{"formula": "K2MgBrClI2", "sg": "Immm, No. 71", "xc": "TASK", "CBM effective mass [mₑ]": 0.56}
{"formula": "CsBaF3", "sg": "R3c, No. 161", "xc": "DFT-PBEsol", "CBM effective mass [mₑ]": 0.48}